Calculations on AgTl4AlSe8 [P-42m] with DFT-PBEsol (remark: without LO-TO splitting) yield a top zone-centre optical mode of 352 cm^-1. Calculations on W2Si3C5 [P3m1] with MACE-MPA-0 (machine-learned potential) (remark: without LO-TO splitting) yield a top zone-centre optical mode of 728 cm^-1. Calculations on CaCu2As2 [P-3m1] (on the lattice of CaMn2As2) with DFT-HSE06 (remark: without LO-TO splitting) yield a top zone-centre optical mode of 160 cm^-1. Calculations on CuTaHf [P4/nmm] with DFT-r2SCAN (remark: without LO-TO splitting) yield a top zone-centre optical mode of 180 cm^-1. With DFT-r2SCAN, we obtain for CaCsI3 [Cmcm] (remark: without LO-TO splitting) a top zone-centre optical mode of 184 cm^-1. With DFT-HSE06, we obtain for Ni2LaB2C [I4/mmm] (on the lattice of LaIr2B2C) (remark: without LO-TO splitting) a top zone-centre optical mode of 1157 cm^-1. Calculations on W2Mo2Si7Ge [I4mm] (at 4.5 GPa) with DFT-PBEsol (remark: without LO-TO splitting) yield a top zone-centre optical mode of 444 cm^-1. Calculations on PdFe3P [Pm-3m] with PET-OMat-S (machine-learned potential) (remark: without LO-TO splitting) yield a top zone-centre optical mode of 538 cm^-1.